DFT results

We ran r2SCAN on monoclinic strontium tellurate [C2/c, #15] and found that its electron density of states mass is 0.47 m_e, its effective density of conduction states at 300 K is 8.2e+18 per cm³, its distance to the next conduction band is 1.37 eV, its hole mass is 3.3 m_e, its hole density of states mass is 8.8 m_e and its effective density of valence states at 300 K is 6.5e+20 per cm³.